Calculated properties

1. [Co(HSO$_4$)(H$_2$O)$_5$]²⁺ in aqueous solution, octahedral, singlet, ligand bound by 1 sulfuryl O, protonated at sulfuryl O; ligand, in any protonation state: sulfate: B3LYP-D4/C-PCM with no outer waters bond length from Co to the sulfuryl O of the ligand 1.902 Å, shortest Co–O$_w$ bond distance 1.910 Å, maximum Co–O(water) bond length 1.927 Å